{"formula": "IrTiBaO6", "sg": "P312, No. 149", "xc": "r²SCAN", "electrons per atom (filled shells, Ba 5p)": 5.9, "band centre from the valence band top (filled shells, Ba 5p) [eV]": -10.77, "electrons per atom (filled shells, Ti 3d)": 1.9, "band centre from the valence band top (filled shells, Ti 3d) [eV]": -3.54, "electrons per atom (filled shells, Ir 5d)": 6.0, "band centre from the valence band top (filled shells, Ir 5d) [eV]": -5.01}
{"formula": "Zr2AgAl2", "sg": "P4/mbm", "xc": "r²SCAN", "electrons per atom (filled shells, Zr 4d)": 3.1, "band centre from the Fermi level (filled shells, Zr 4d) [eV]": -1.73, "electrons per atom (filled shells, Ag 4d)": 9.7, "band centre from the Fermi level (filled shells, Ag 4d) [eV]": -5.51, "electrons per atom (filled shells, Al 3p)": 2.4, "band centre from the Fermi level (filled shells, Al 3p) [eV]": -2.70}
{"formula": "NiCu2F6", "sg": "C2/m, No. 12", "xc": "r²SCAN+U", "electrons per atom (filled shells, Cu 3d)": 9.1, "band centre from the valence band top (filled shells, Cu 3d) [eV]": -3.24, "electrons per atom (filled shells, Ni 3d)": 8.1, "band centre from the valence band top (filled shells, Ni 3d) [eV]": -2.17, "electrons per atom (filled shells, F 2p)": 5.7, "band centre from the valence band top (filled shells, F 2p) [eV]": -3.56}
{"formula": "Pd3Pt2Bi2", "sg": "C2/m", "xc": "r²SCAN", "electrons per atom (filled shells, Pd 4d)": 9.3, "band centre from the Fermi level (filled shells, Pd 4d) [eV]": -2.62, "electrons per atom (filled shells, Pt 5d)": 9.1, "band centre from the Fermi level (filled shells, Pt 5d) [eV]": -3.16, "electrons per atom (filled shells, Bi 6s)": 1.8, "band centre from the Fermi level (filled shells, Bi 6s) [eV]": -11.15}
{"formula": "Zr5Ga", "sg": "P4/mmm", "xc": "r²SCAN", "electrons per atom (filled shells, Zr 4d)": 3.1, "band centre from the Fermi level (filled shells, Zr 4d) [eV]": -1.47, "electrons per atom (filled shells, Ga 4s)": 1.2, "band centre from the Fermi level (filled shells, Ga 4s) [eV]": -6.77, "electrons per atom (filled shells, Ga 4p)": 2.3, "band centre from the Fermi level (filled shells, Ga 4p) [eV]": -2.65}
{"formula": "C8H5FO4", "sg": "P2_1/m, No. 11", "xc": "r²SCAN+rVV10", "electrons per atom (filled shells, F 2p)": 5.3, "band centre from the valence band top (filled shells, F 2p) [eV]": -5.23}
{"formula": "C7H9Cl2GaN", "sg": "C2/m", "xc": "r²SCAN+rVV10", "electrons per atom (filled shells, Ga 4p)": 1.2, "band centre from the valence band top (filled shells, Ga 4p) [eV]": -2.43, "electrons per atom (filled shells, C 2p)": 2.8, "band centre from the valence band top (filled shells, C 2p) [eV]": -4.55, "electrons per atom (filled shells, Cl 3p)": 5.5, "band centre from the valence band top (filled shells, Cl 3p) [eV]": -1.67}
{"formula": "C10H8CdCl2N2", "sg": "Pban, No. 50", "xc": "r²SCAN+rVV10", "electrons per atom (filled shells, C 2p)": 2.8, "band centre from the valence band top (filled shells, C 2p) [eV]": -4.60, "electrons per atom (filled shells, Cl 3p)": 5.7, "band centre from the valence band top (filled shells, Cl 3p) [eV]": -1.09}
{"formula": "In3Sc2YSe6", "sg": "C2/m, No. 12", "xc": "r²SCAN+rVV10", "electrons per atom (filled shells, Y 4d)": 1.8, "electrons per atom (filled shells, Sc 3d)": 1.6, "electrons per atom (filled shells, In 5s)": 1.8, "band centre from the valence band top (filled shells, In 5s) [eV]": -4.07, "electrons per atom (filled shells, In 5p)": 1.0, "electrons per atom (filled shells, Se 4p)": 4.7}
{"formula": "Fe4ZrYSi4", "sg": "P4/mmm, No. 123", "xc": "r²SCAN", "electrons per atom (filled shells, Y 4d)": 2.4, "band centre from the Fermi level (filled shells, Y 4d) [eV]": -2.98, "electrons per atom (filled shells, Zr 4d)": 3.2, "band centre from the Fermi level (filled shells, Zr 4d) [eV]": -2.69, "electrons per atom (filled shells, Fe 3d)": 6.8, "band centre from the Fermi level (filled shells, Fe 3d) [eV]": -2.96}
{"formula": "ordered Sn0.25Ge0.25Si0.5", "sg": "I-42d, No. 122", "xc": "r²SCAN", "electrons per atom (filled shells, Sn 5s)": 1.3, "band centre from the valence band top (filled shells, Sn 5s) [eV]": -8.03, "electrons per atom (filled shells, Sn 5p)": 2.6, "band centre from the valence band top (filled shells, Sn 5p) [eV]": -3.40, "electrons per atom (filled shells, Ge 4s)": 1.3, "band centre from the valence band top (filled shells, Ge 4s) [eV]": -9.55}
{"formula": "KOH", "sg": "Cmc21", "xc": "r²SCAN", "electrons per atom (filled shells, K 3p)": 6.0, "band centre from the valence band top (filled shells, K 3p) [eV]": -11.94, "electrons per atom (filled shells, O 2p)": 5.2, "band centre from the valence band top (filled shells, O 2p) [eV]": -1.34, "electrons per atom (filled shells, H 1s)": 0.3, "band centre from the valence band top (filled shells, H 1s) [eV]": -4.23}
{"formula": "In2Pt3Pd3", "sg": "Pmmm, No. 47", "xc": "r²SCAN", "electrons per atom (filled shells, In 5p)": 2.0, "band centre from the Fermi level (filled shells, In 5p) [eV]": -4.13}
{"formula": "AgYAs2", "sg": "I4/mmm, No. 139", "xc": "r²SCAN", "electrons per atom (filled shells, Y 4d)": 2.0, "electrons per atom (filled shells, Ag 4d)": 9.8, "band centre from the Fermi level (filled shells, Ag 4d) [eV]": -4.67, "electrons per atom (filled shells, As 4s)": 1.6, "band centre from the Fermi level (filled shells, As 4s) [eV]": -10.68, "electrons per atom (filled shells, As 4p)": 3.7}
{"formula": "Pd6LaB", "sg": "R-3m, No. 166", "xc": "r²SCAN", "electrons per atom (filled shells, B 2p)": 2.3, "band centre from the Fermi level (filled shells, B 2p) [eV]": -4.75}
{"formula": "Rh6FeMg5", "sg": "Immm, No. 71", "xc": "r²SCAN", "electrons per atom (filled shells, Fe 3d)": 6.3, "band centre from the Fermi level (filled shells, Fe 3d) [eV]": -3.78, "electrons per atom (filled shells, Rh 4d)": 8.8, "band centre from the Fermi level (filled shells, Rh 4d) [eV]": -2.01}
{"formula": "Sn3Ag3Sc2", "sg": "Pmmm, No. 47", "xc": "r²SCAN", "electrons per atom (filled shells, Sc 3d)": 2.0, "band centre from the Fermi level (filled shells, Sc 3d) [eV]": -1.77, "electrons per atom (filled shells, Ag 4d)": 9.8, "band centre from the Fermi level (filled shells, Ag 4d) [eV]": -4.97, "electrons per atom (filled shells, Sn 5s)": 1.5, "band centre from the Fermi level (filled shells, Sn 5s) [eV]": -7.47}
{"formula": "AlAg", "sg": "R-3m, No. 166", "xc": "r²SCAN", "electrons per atom (filled shells, Ag 4d)": 9.8, "band centre from the Fermi level (filled shells, Ag 4d) [eV]": -5.29, "electrons per atom (filled shells, Al 3p)": 2.2, "band centre from the Fermi level (filled shells, Al 3p) [eV]": -4.23}
{"formula": "In3Ni2Sc3", "sg": "P-62m, No. 189", "xc": "r²SCAN", "electrons per atom (filled shells, Sc 3d)": 1.9, "band centre from the Fermi level (filled shells, Sc 3d) [eV]": -1.86, "electrons per atom (filled shells, Ni 3d)": 8.9, "band centre from the Fermi level (filled shells, Ni 3d) [eV]": -1.91, "electrons per atom (filled shells, In 5s)": 1.2, "band centre from the Fermi level (filled shells, In 5s) [eV]": -5.99}
{"formula": "Pd3Ba6O", "sg": "Cmc2_1, No. 36", "xc": "r²SCAN", "electrons per atom (filled shells, Ba 5p)": 5.9, "band centre from the Fermi level (filled shells, Ba 5p) [eV]": -14.09, "electrons per atom (filled shells, Pd 4d)": 9.7, "band centre from the Fermi level (filled shells, Pd 4d) [eV]": -2.65, "electrons per atom (filled shells, O 2p)": 5.3, "band centre from the Fermi level (filled shells, O 2p) [eV]": -3.71}
{"formula": "UTl2KBr6", "sg": "R3, No. 146", "xc": "r²SCAN+U", "electrons per atom (filled shells, U 5f)": 3.2, "band centre from the valence band top (filled shells, U 5f) [eV]": -0.08, "electrons per atom (filled shells, Br 4p)": 5.4, "band centre from the valence band top (filled shells, Br 4p) [eV]": -3.25}
{"formula": "Al4RhMg2Ge2", "sg": "I4/mmm, No. 139", "xc": "r²SCAN", "electrons per atom (filled shells, Rh 4d)": 8.6, "band centre from the Fermi level (filled shells, Rh 4d) [eV]": -3.83, "electrons per atom (filled shells, Al 3p)": 2.1, "band centre from the Fermi level (filled shells, Al 3p) [eV]": -4.64, "electrons per atom (filled shells, Ge 4s)": 1.5, "band centre from the Fermi level (filled shells, Ge 4s) [eV]": -8.95}
{"formula": "MnRb2GeI6", "sg": "P1, No. 1", "xc": "r²SCAN+U+rVV10", "electrons per atom (filled shells, Rb 4p)": 6.0, "band centre from the valence band top (filled shells, Rb 4p) [eV]": -10.35, "electrons per atom (filled shells, Mn 3d)": 5.3, "band centre from the valence band top (filled shells, Mn 3d) [eV]": -3.78, "electrons per atom (filled shells, Ge 4s)": 1.9, "band centre from the valence band top (filled shells, Ge 4s) [eV]": -6.21}
{"formula": "AlRu2YC", "sg": "Cmcm, No. 63", "xc": "r²SCAN", "electrons per atom (filled shells, C 2p)": 3.0, "band centre from the Fermi level (filled shells, C 2p) [eV]": -4.34}
{"formula": "C15H10N2S", "sg": "P-1", "xc": "r²SCAN+rVV10", "electrons per atom (filled shells, S 3p)": 3.8, "band centre from the valence band top (filled shells, S 3p) [eV]": -4.23}
{"formula": "KCmNb6Cl18", "sg": "R3, No. 146", "xc": "r²SCAN+rVV10", "electrons per atom (filled shells, K 3p)": 6.0, "band centre from the valence band top (filled shells, K 3p) [eV]": -14.25, "electrons per atom (filled shells, Cm 6d)": 1.6, "electrons per atom (filled shells, Cm 5f)": 7.1, "band centre from the valence band top (filled shells, Cm 5f) [eV]": -3.46, "electrons per atom (filled shells, Nb 4d)": 3.8}
{"formula": "Ba4MgAg", "sg": "P4/mmm", "xc": "r²SCAN", "electrons per atom (filled shells, Ba 5p)": 6.0, "band centre from the Fermi level (filled shells, Ba 5p) [eV]": -14.54, "electrons per atom (filled shells, Ag 4d)": 9.9, "band centre from the Fermi level (filled shells, Ag 4d) [eV]": -4.74}
{"formula": "ScAg2SrF8", "sg": "P-1, No. 2", "xc": "r²SCAN", "electrons per atom (filled shells, Ag 4d)": 9.6, "band centre from the valence band top (filled shells, Ag 4d) [eV]": -1.56, "electrons per atom (filled shells, Sc 3d)": 1.0, "band centre from the valence band top (filled shells, Sc 3d) [eV]": -4.14, "electrons per atom (filled shells, F 2p)": 5.7, "band centre from the valence band top (filled shells, F 2p) [eV]": -3.46}
{"formula": "Sc6Pd5Si", "sg": "Cmmm", "xc": "r²SCAN", "electrons per atom (filled shells, Sc 3d)": 1.8, "band centre from the Fermi level (filled shells, Sc 3d) [eV]": -2.40, "electrons per atom (filled shells, Pd 4d)": 9.3, "band centre from the Fermi level (filled shells, Pd 4d) [eV]": -3.63, "electrons per atom (filled shells, Si 3p)": 3.4, "band centre from the Fermi level (filled shells, Si 3p) [eV]": -2.81}
{"formula": "Ga3IrRh2Ti3", "sg": "P-62m, No. 189", "xc": "r²SCAN", "electrons per atom (filled shells, Ti 3d)": 2.8, "band centre from the Fermi level (filled shells, Ti 3d) [eV]": -2.38, "electrons per atom (filled shells, Rh 4d)": 8.3, "band centre from the Fermi level (filled shells, Rh 4d) [eV]": -3.13, "electrons per atom (filled shells, Ir 5d)": 7.9, "band centre from the Fermi level (filled shells, Ir 5d) [eV]": -3.73}
{"formula": "CuLaS2", "sg": "Pnma, No. 62", "xc": "r²SCAN", "electrons per atom (filled shells, La 5d)": 1.8, "electrons per atom (filled shells, La 4f)": 0.2, "band centre from the valence band top (filled shells, La 4f) [eV]": -1.62, "electrons per atom (filled shells, Cu 3d)": 9.7, "band centre from the valence band top (filled shells, Cu 3d) [eV]": -1.63, "electrons per atom (filled shells, S 3p)": 4.8}
{"formula": "Ba3Lu2O7", "sg": "I4/mmm", "xc": "r²SCAN", "electrons per atom (filled shells, Ba 5p)": 5.9, "band centre from the Fermi level (filled shells, Ba 5p) [eV]": -10.74, "electrons per atom (filled shells, Lu 5d)": 1.5, "band centre from the Fermi level (filled shells, Lu 5d) [eV]": -2.29, "electrons per atom (filled shells, Lu 4f)": 13.9, "band centre from the Fermi level (filled shells, Lu 4f) [eV]": -2.18}